Simulation summary

PBEsol on HSE06 geometries run on AlN, substitutional magnesium on the aluminum site next to substitutional carbon on the nitrogen site, charge +1, spin 1/2, about C1 symmetry, nucleus: Al with 4 N at 1.87 to 1.96 Å, 2.91 Å from the atom with the most spin (remark: this charge is never the stable one; the isotropic part lacks core polarization) finished: isotropic ²⁷Al hyperfine coupling a = 41.0 MHz, axial ²⁷Al hyperfine coupling b (A∥ = a + 2b) = 4.16 MHz